| Formula | Space group | Case | Functional | Remark | Result | measured |
|---|---|---|---|---|---|---|
| tetragonal YTaO4 | P-4m2 | - | r2SCAN | - | calculated energy band gap 2.82 eV | YTaO4 (phase not stated): optical gap 5.2 eV (luminescence excitation spectrum) |
| monoclinic TiNbN2 | P2/m | - | r2SCAN | - | volume 10.1 Å³ per atom | - |
| hexagonal HfMoN2 | P-6m2 | P = 9 GPa | PBEsol | without LO-TO splitting | top zone-centre optical mode 585 cm^-1 | - |
| rhombohedral ZrTi2Nb2N5 | R3m | under uniaxial strain of -3.6% in the [0001] direction | r2SCAN | - | lattice parameter a 3.129 angstrom; lattice parameter c 36.84 angstrom; density 7.063 g/cm³; mean nearest-neighbor separation 2.174 angstrom; smallest first-neighbour distance of zirconium 2.242 angstrom; longest center-to-vertex distance in the Zr coordination polyhedron 2.243 angstrom | - |
| HgTiNSb | P3m1 | - | SevenNet-0 (machine-learned potential) | - | heat of formation 0.12 eV atom⁻¹ | - |
| wurtzite LiCl | - | [0001], [11-20] shear strain component = +1.5% | GW (G0W0@PBE) | - | calculated smallest valence-to-conduction band gap at the same k-point 8.908 eV | unstrained LiCl (rock salt, Fm-3m): band gap 9.4 eV (mostly low-temperature values) |
| 4H-SiC | - | -2.4% (0001) biaxial strain | PBEsol | - | low-frequency dielectric constant 10.4 | unstrained SiC (4H, P63mc): static permittivity 9.7 (300 K) |
| hexagonal NaInGeS4 | P6_3 | - | LDA | doubtful | directional harmonic mean hole mass ⟨1/mh*⟩⁻¹ 1.661 m0 | - |
| monoclinic RuPdNi2Ge4 | Pm | - | PBEsol | - | heat of formation -0.38 eV atom⁻¹ | - |
| LiCdCoF6 | P-31c | spins ferromagnetic | PBE | - | largest atomic spin magnetic moment 2.990 μB | - |
| cubic MnAl | Pm-3m | - | PBEsol | - | volume 12.4 Å³ per atom | - |
| monoclinic Ge4SSe2Te | Pm | +1% (001) biaxial strain | GW (G0W0@PBE) | - | calculated smallest valence-to-conduction band gap at the same k-point 0.993 eV | - |